| compound | space group | system | functional | remark | result |
|---|---|---|---|---|---|
| B2 CuPd | - | Mo-on-Pd substitution, 1 in 16 | DFT-LDA | - | electronic DOS in a window of about ±0.4 eV centered on the Fermi energy 0.703 states/eV per atom |
| Ni₅Ti₃ (110) | P4/mmm | 10.8 Å film | HSE06 hybrid DFT | - | calculated energy gap 0.00 eV |
| Hg₄Cd₂MgTe₇ | Cm | Sb-on-Te substitution (next to 3 Cd and 1 Hg), 1 in 21 | BLYP | doubtful: it includes the strain energy of another functional's geometry | substitution energy E_sub 1.24 eV |
| Al₄Ag₆Y | P6̄m2 | neutral Ag self-interstitial, 33-atom cell | DFT (PBEsol) | - | electronic DOS in a window of about ±0.4 eV centered on the Fermi energy 0.284 states/eV per atom |
| Al₃Ga₂N₅ (110) | I4/mmm | 8.2 Å film | PET-OMat-S (machine-learned potential) | - | surface energy per unit area 1.01 J m⁻² |
| MoW (100) | P4/nmm | 11.1 Å film | HSE12s | doubtful | electronic DOS in a window of about ±0.2 eV centered on the Fermi energy 0.560 states/eV per atom |
| AlPtCa | P4/nmm | - | HSE06 hybrid DFT | - | electronic DOS in a window of about ±0.4 eV centered on the Fermi energy 0.373 states/eV per atom |
| Pt₂YB | P3₂12 | Co-on-Pt substitution, 1 in 18 | r2SCAN meta-GGA | - | lattice constant a 5.313 Å; lattice constant c 7.882 Å; doped-site bond distance d_avg, averaged over the 2 nearest neighbours 1.929 Å; change in cell volume per atom -1.107 % |
| HgZnO2 | I-42d | (110) surface, 3.5 Å film | DFT (PBEsol) | - | valence band maximum below the vacuum level 6.22 eV |
| Ba6HfO8 | Fm-3m | neutral O interstitial, 30-atom cell | DFT (PBEsol) | - | calculated largest energy gap near the Fermi level 2.649 eV; calculated HOMO-LUMO energy gap ΔEHL 2.649 eV |
| Sr2Rh4InAs3 | P-4m2 | - | DFT (PBEsol) | - | electronic DOS in a window of about ±0.4 eV centered on the Fermi energy 0.589 states/eV per atom |
| AlSc₃Cu₄Sr₄N₄ | I4mm | - | r2SCAN meta-GGA | - | mean atomic volume 19.2 Å³ per atom |
| TiCoNiCu | P4mm | (110) surface, 4.2 Å film | AM05 | doubtful | highest spin magnetic moment among all atomic sites 0.002 Bohr magnetons |
| SnSTe | R3m | Ga-on-Sn substitution (3-fold site), 1 in 8 | DFT (PBEsol) | - | substitution energy E_sub 0.01 eV |
| Nb₆TaC₃N₄ | Cm | neutral Nb vacancy defect (site 4 of 6), 42-atom cell, from the pure elements | r2SCAN meta-GGA | - | energy of formation 4.20 eV |
| Zn₄TiZr | F4̄3m | neutral Ti-on-Zr antisite, 24-atom cell | DFT (PBEsol) | - | electronic DOS in a window of about ±0.4 eV centered on the Fermi energy 0.714 states/eV per atom; near-EF spin polarization -17.01 %; cell spin magnetic moment 8.3 Bohr magnetons; highest spin magnetic moment among all atomic sites 1.066 Bohr magnetons |